| compound | symmetry | case | theory | workfunction [eV] |
|---|---|---|---|---|
| Zr5AuIn2 | #123 | (201)-oriented surface | DFT-PBEsol | 4.21 |
| V6CoNi | #200 | (210)-oriented surface, treated as non-magnetic | DFT-r2SCAN | 4.23 |
| Ni3RhGa4 | P4/mmm | (104) surface, no spin | DFT-r2SCAN | 4.86 |
| tetragonal dimanganese boride | - | (111)-oriented surface | DFT-r2SCAN | 4.39 |